First-principles data

Crystal	Space group	Case	Functional	Remark	Result
bare h-La2O3(0001)	-	surface O atom (bonded to 3 La, and to Si of the adsorbate; 0.5 Å above the adsorbate-free surface's top heavy atom) beside reacted SiHMe3 (split into C3H9Si (on O) and H (on La)), coverage 0.83 per nm²	PBEsol ΔSCF on r²SCAN+rVV10 geometries	its lab check passed, but had no case like this; the substrate's O line converged slowly; other products may be lower; a little less sure, as it converged slowly	O 1s core-level shift with respect to the substrate line 1.78 eV
Sc at the Σ13 (431)[-111] symmetric tilt grain boundary in bcc Mo	-	substituting for Mo, 3.95 solute atoms per nm²	r²SCAN + Landauer transport	this method missed its lab check on pure metals' clean boundaries; may not be converged	ΔRA relative to the clean boundary 0.098 fΩ m²; Sharvin-corrected specific resistance 0.908 fΩ m²; mean reflection coefficient for electrons 51.8 %; area-normalized Landauer conductance 0.5701 ×10¹⁵ S/m²
amorphous indium gallium oxide with an atomic In:Ga ratio of 2:1	-	O atom (bonded to 3 In and 1 Ga at 1.91 to 2.63 Å), defect-free, quenched sample 8	DFT-r2SCAN	such values missed their lab check; a learned potential made the glass	nuclear quadrupole coupling constant C_Q of ¹⁷O 3.57 MHz; EFG tensor asymmetry 0.54
monoclinic Ga1 In1 O4 Zn1	P2/m, monoclinic	antisite Ga on the Zn sublattice neighboring W replacing In, with its cations ordered, on the In site with 6 O neighbours at a mean 2.19 Å, net spin 1 μB at charge +3 and 2 μB at charge +2	DD-r²SCAN	the pair isn't bound at some charges; such values missed their lab check	photoluminescence linewidth at 0 K for recombination of a valence-band hole with the defect in charge state +2 0.51 eV
Ba-substituted Ruddlesden-Popper Sr4Ti3O10 (1 Ba on Sr sites per 2 f.u.)	-	stress-free, space group Amm2, the ideal Ruddlesden-Popper cell's axes a ≤ b, single domain at 0 K and fixed strain	r²SCAN+rVV10 with PBEsol's Born charges and ε∞	this method missed its lab check; a very soft mode makes the permittivity uncertain along one axis; functionals disagree over twofold along one direction	mean static relative permittivity 332; total (electronic + ionic) dielectric constant along a 478; static dielectric constant along b 478; static k value in the c direction 39.4
tetragonal Al2 Cu1	I4/mcm, tetragonal	Mn_Cu-F_i pair, θ phase structure, 96-site supercell, 4.59 Å apart, sharing no host neighbours, F beside 2 Al	PBEsol on rescaled r²SCAN geometries	not checked against measurements; the functionals find different magnetic states	binding energy of the complex (positive if association is favoured) -0.025 eV
zinc-blende GaP	F-43m	N on P's site next to a vacancy of P, charge +3, atom: N with 4 Ga at 1.95 to 2.11 Å, part of the defect	HSE06 ΔSCF on r²SCAN geometries	such values missed their lab check; one k-point can split like atoms by about 0.3 eV	N 1s binding energy minus that of nitrogen substituting for phosphorus in charge state 0 0.93 eV
wurtzite GaN	P6_3mc, hexagonal	As replacing N neighboring a N-site vacancy, net spin 1 μB at charge +2 and 0 μB at charge +1	HISS	one charge is never the lowest (negative U); such values missed their lab check	photon energy of vertical emission on electron capture at charge +2, if radiative 2.28 eV; vertical defect-to-conduction-band transition energy, initial charge +1 3.94 eV; Eem^vert (h⁺ capture, initial q = +1) 0.12 eV; vertical photoionisation energy for hole release from charge state +2 1.78 eV
Si-Br cleavage reaction between the OH⁻ anion and halogen-etched silicon in aqueous media (cluster model: Si(SiH3)3-Br)	-	6 further explicit waters, etchant at 1 mol/L, direct path with no adduct	LC-ωPBE-D3(BJ)/SMD//B3LYP-D4	this method missed its lab check; no saddle was found, so a constrained structure stands in for it	free-energy barrier from the separated reactants at 25 °C for forming Si–O and breaking Si–Br with 2 H transfers 32.3 kJ mol⁻¹
Nb substituting for one Ti atom at a depth of 4.0 Å in Al-terminated Al3Ti(110)	-	-	BEEF-vdW on rescaled rev-vdW-DF2 geometries	the same calculation in rev-vdW-DF2 missed its lab check on pure metals	formation energy of substitutional Nb on the Ti site (referenced to the elemental solids) -0.11 eV
clean (110) surface of InP	-	reaction Si2Cl6 → SiCl3* + SiCl3* (dissociative adsorption; SiCl3 = trichlorosilyl), 1.47 nm² cell	r²SCAN+rVV10	-	zero-point correction to ΔE_rxn, from the separated reactants to the product 0.01 eV
V-doped anatase TiO2 (4 V on Ti sites and 1 Ti vacancy per 16 formula units)	-	lowest arrangement found, stress-free, space group C2, the ideal anatase cell's axes a ≤ b	r²SCAN+rVV10	not checked against measurements	unit cell parameter a 3.768 Å; b-axis length 3.768 Å; cell length c 9.365 Å; volume per formula unit 33.24 Å3; max. cell-angle deviation from 90° 0.4 degrees
Co diffusion along the Σ7 (21-30)[0001] symmetric tilt grain boundary in hcp Ru	-	-	DFT-PBEsol	the same calculation in r2SCAN missed its lab check	activation energy for diffusion along [4-510] (including any defect formation energy) 4.05 eV
Ge4SeS3	P-1	interstitial Mo, an ordered alloy, in the growth that favours it most, with chemical potentials relative to the elements of -1.78 eV for Mo	r²SCAN+rVV10 with HSE06 band edges	a lower state may be missing; the defect may not keep this charge in a larger cell; an unsure finite-size correction; not checked against measurements	energy of formation for net charge +5 with the electron chemical potential at the VBM 2.84 eV
amorphous Si3N4 with surface densities of 4.3 F per nm² and 4.3 NH per nm²	-	O atom (in O2; bonded to O, and to N of the surface) of reacted O2 (split into O (on N) and O (on Si)), coverage 0.86 per nm²	PBEsol ΔSCF on r²SCAN+rVV10 geometries	not checked against measurements; one small patch, and a learned potential made the glass; the surface is metastable, as it has a lower form; other products may be lower; less sure, as electrons probably drifted into a level that the hole pulls down	O 1s BE shift from O with 2 bonded H neighbors in H2O vapor -1.15 eV
amorphous indium zinc oxide with an atomic In:Zn ratio of 1:2	-	O atom (bonded to 1 In and 3 Zn; 2.97 Å from the defect) at an O vacancy holding one H (charge +1; as H on metal; the missing O was bonded to 2 In and 2 Zn; nearest metals Zn at 1.9 Å, In at 2.3 Å, Zn at 2.6 Å, In at 2.7 Å and Zn at 3.1 Å)	HSE06 on r²SCAN geometries	such values missed their lab check; a learned potential made the glass; the sign means little, as η is near 1	nuclear quadrupole coupling constant C_Q of ¹⁷O -2.22 MHz